Calculations on the gas-phase abstraction W((CH3)3CN)2(N(CH3)2)2 + H → W((CH3)3CN)2(CH3NCH2)(N(CH3)2) + H2 with ωB97X-D3(BJ) yield an entropy of reaction at 298 K and 1 bar of 34.9 J/(mol K) and a ΔZPE of reaction of -11.8 kJ/mol. With ωB97X-D3(BJ), we obtain for the gas-phase proton-transfer reaction Al(CH3O)F2 + CH3OH → Al(CH3O)2F + HF an entropy of reaction at 298 K and 1 bar of -17.5 J/(mol K) and a ΔZPE of reaction of -6.2 kJ/mol. With ωB97X-D3(BJ), we obtain for the gas-phase ligand exchange PtF6 + Al(CH3)3 → Pt(CH3)F5 + Al(CH3)2F (remark: a species has a lower, rearranged form; a species is a high-lying triplet, not what would really form) an entropy of reaction at 298 K and 1 bar of 45.1 J/(mol K). With ωB97X-D3(BJ), we obtain for the gas-phase reaction of InF3 with CH3CH(CH3)OH to form In(CH3CH(CH3)O)F2 by proton transfer and HF elimination an entropy of reaction at 298 K and 1 bar of -28.7 J/(mol K) and a ΔZPE of reaction of -6.4 kJ/mol. With ωB97X-D3(BJ), we obtain for the gas-phase reaction Hf(MeCp)2(CH3)2 + cyclo[CH2SiH2CH2SiH2] → Hf(CH2SiH2CH2SiH2(cyclo[CHCHCHCHC(CH3)]))(MeCp)(CH3)2 (second reactant: a molecular model of a carbosilane ring of two Si; surface modeled: a low-k organosilicate) an entropy of reaction at 298 K and 1 bar of -138.0 J/(mol K) and a ΔZPE of reaction of -5.5 kJ/mol. Calculations on the gas-phase reaction [LiMe]2 → 2 LiMe with PBE0-D3(BJ) yield a reaction entropy at 298 K and 1 bar of 113 J/(mol K). With ωB97X-D3(BJ), we obtain for the gas-phase protolysis RuO(OH)2F2 + H2O → RuO(OH)3F + HF an entropy of reaction at 298 K and 1 bar of -8.2 J/(mol K) and a ΔZPE of reaction of 1.4 kJ/mol. Calculations on the gas-phase abstraction Ru(C2H5)Cp(CO)2 + F → Ru(C2H4)Cp(CO)2 + HF with ωB97X-D3(BJ) yield an entropy of reaction at 298 K and 1 bar of 27.8 J/(mol K) and a ΔZPE of reaction of -14.6 kJ/mol. With ωB97X-D3(BJ), we obtain for the gas-phase protolysis Al(CH3CH(CH3)O)(CH3)2 + CH3C(O)OH → Al(CH3C(O)O)(CH3)2 + CH3CH(CH3)OH an entropy of reaction at 298 K and 1 bar of -23.8 J/(mol K) and a ΔZPE of reaction of 0.8 kJ/mol. With ωB97X-D3(BJ), we obtain for the gas-phase protolysis Co(tmeda)Cl2 + H2O2 → Co(tmeda)(OOH)Cl + HCl (tmeda: tetramethylethylenediamine) an entropy of reaction at 298 K and 1 bar of -12.2 J/(mol K) and a ΔZPE of reaction of -11.8 kJ/mol. With ωB97X-D3(BJ), we obtain for the gas-phase ligand exchange AlH(CH3)2 + Al(N(CH3)2)3 → AlH(N(CH3)2)(CH3) + Al(N(CH3)2)2(CH3) an entropy of reaction at 298 K and 1 bar of 10.8 J/(mol K) and a ΔZPE of reaction of 2.9 kJ/mol. Calculations on the oxidative addition MoBr4(g) + CH4(g) → MoH(CH3)Br4(g) with ωB97X-D3(BJ) yield an entropy of reaction at 298 K and 1 bar of -136.6 J/(mol K) and a ΔZPE of reaction of 3.3 kJ/mol. Calculations on the gas-phase oxidative addition Ir(EtCp)(CO) + CH3OH → IrH(CH3O)(EtCp)(CO) with ωB97X-D3(BJ) yield an entropy of reaction at 298 K and 1 bar of -194.5 J/(mol K) and a ΔZPE of reaction of 2.1 kJ/mol. With PBE0-D3(BJ), we obtain for the gas-phase reaction Zr(OtBu)4 + HF → ZrF(OtBu)3 + tBuOH (remark: not checked against measurements) a reaction entropy at 298 K and 1 bar of 15 J/(mol K). With ωB97X-D3(BJ), we obtain for Ru(tmm)(CO)2 + SiHCl3 → RuH(SiCl3)(tmm)(CO)2 (oxidative addition, gas phase) (tmm: trimethylenemethane) (remark: a species has a lower, rearranged form; the bond is only partly broken in the product) an entropy of reaction at 298 K and 1 bar of -181.8 J/(mol K) and a ΔZPE of reaction of 5.0 kJ/mol. Calculations on the gas-phase protolysis Rh(cod)Cp + HBr → Rh(cod)Br + CpH (cod: 1,5-cyclooctadiene) with ωB97X-D3(BJ) yield an entropy of reaction at 298 K and 1 bar of 39.8 J/(mol K) and a ΔZPE of reaction of 8.8 kJ/mol. Calculations on the gas-phase reaction of Ta(CH3)3Cl2 with CH3C(O)OH to form Ta(CH3C(O)O)(CH3)2Cl2 by proton transfer and CH4 elimination with ωB97X-D3(BJ) yield an entropy of reaction at 298 K and 1 bar of -29.9 J/(mol K) and a ΔZPE of reaction of -1.9 kJ/mol. Calculations on the gas-phase protolysis Hf(N(CH3)2)3Cp + HCl → Hf(N(CH3)2)2CpCl + HN(CH3)2 with ωB97X-D3(BJ) yield an entropy of reaction at 298 K and 1 bar of 22.6 J/(mol K) and a ΔZPE of reaction of 16.4 kJ/mol. With ωB97X-D3(BJ), we obtain for the gas-phase ligand exchange NbCp(CO)4 + Al(CH3)3 → Nb(CH3)(CO)4 + Al(CH3)2Cp an entropy of reaction at 298 K and 1 bar of 22.2 J/(mol K) and a ΔZPE of reaction of -6.4 kJ/mol. Calculations on the gas-phase oxidative addition Ru(PhEt) + Cl2 → Ru(PhEt)Cl2 (PhEt: ethylbenzene) with ωB97X-D3(BJ) (ωB97X-V for some structures) yield an entropy of reaction at 298 K and 1 bar of -162.1 J/(mol K) and a ΔZPE of reaction of 12.4 kJ/mol. Calculations on the gas-phase ligand exchange CpMo(CO)2(allyl) + GeH4 → CpMo(CO)2H + GeH3CH2CHCH2 with ωB97X-D3(BJ) yield an entropy of reaction at 298 K and 1 bar of 66.7 J/(mol K) and a ΔZPE of reaction of -3.5 kJ/mol. Calculations on the gas-phase abstraction Si(CH3)3(N(CH3)2) + Br → Si(CH3)3(N(CH2)(CH3)) + HBr with ωB97X-D3(BJ) yield an entropy of reaction at 298 K and 1 bar of 33.9 J/(mol K) and a ΔZPE of reaction of -19.8 kJ/mol. Calculations on the abstraction MoOCl4(g) + GeH3(g) → MoOCl3(g) + GeH3Cl(g) with ωB97X-D3(BJ) yield an entropy of reaction at 298 K and 1 bar of 30.0 J/(mol K) and a ΔZPE of reaction of 6.5 kJ/mol. Calculations on the homogeneous gas reaction In(CH3)3 + Br → In(CH2)(CH3)2 + HBr (abstraction by Br) with ωB97X-D3(BJ) yield an entropy of reaction at 298 K and 1 bar of 29.2 J/(mol K) and a ΔZPE of reaction of -17.3 kJ/mol.